Formula  System  Theory  Remark  Result
Si(100)-p(2×2) (clean, buckled dimers)  band of the C-H stretch of CH2 bonded to C and N (mixed with the symmetric C-H stretch of CH3 bonded to N; the lower in wavenumber of 2 such; 2 modes per cell) at the reacting site after the step Hf(NEtMe)4 → Hf(NEtMe)3* + NEtMe*, supercell cross-section 1.2 nm²  GGA-PBEsol  the product may have lower forms  harmonic wavenumber (intensity-weighted mean) 2836 cm-1
α-cristobalite SiO₂(101) surface with 4.9 single silanol groups per nm²  band of the Si-O stretch of OH bonded to Hf and Si (mixed with the motion of the slab's own bonds; one mode per cell) at the reacting site after the step Hf-O-H* + SiCl4 → Hf-O-SiCl3* + HCl (earlier: HfCl4 binds at O-H and loses Cl as HCl, then H2O replaces the grafted group's Cl with OH, releasing HCl (three times)), supercell cross-section 1.6 nm²  r²SCAN+rVV10  such values missed their lab check in r2SCAN+rVV10; the product may have lower forms  harmonic wavenumber 841 cm-1; harmonic wavenumber with D in place of H 854 cm-1